Crystal	Space group	Case	Method	Remark	Result
Cs4TaV3N8	P-4m2, No. 115	constrained to the Cs4TaNb3N8 lattice	r2SCAN	-	electron effective mass m* 0.33 m_0
LaFeO3	Imma, No. 74	-0.8% biaxial strain parallel to (001)	r2SCAN	-	first-shell La bond distance (max.) 3.264 Å; relative change in the (001) interplanar spacing 0.548 %
Ag2Au5	R-3m, No. 166	-	LDA	-	computed band-gap energy 0.00 eV
TiVFeCo	F-43m	-	r2SCAN	-	lattice parameter a 5.868 Å; mass density 7.021 g/cm^3; mean NN distance 2.541 Å; distance from vanadium to the closest atom in its first coordination shell 2.541 Å; first-shell V bond distance (max.) 2.541 Å
ScPt2Sn	Cmcm, No. 63	-	mBEEF	doubtful: it includes the strain energy of another functional's geometry	heat of formation -1.05 eV atom⁻¹
Pd3Ag2Sn	Cmmm, No. 65	-	PET-OMat-S (machine-learned potential)	-	volume 17.0 Å^3/atom
NaNdO2	R-3m, No. 166	-	MACE-MPA-0 (machine-learned potential)	-	volume 15.9 Å^3/atom
Bi2TeO6	Cmce, No. 64	pressure: 9 GPa	PBEsol	-	strong optical absorption onset E_onset at 10 μm⁻¹ 2.751 eV; R(589 nm) 21.58 %; n(589 nm) 2.734; absorption index k at 589 nm 0.048; n(193 nm) 2.571; absorption index k at 193 nm 1.502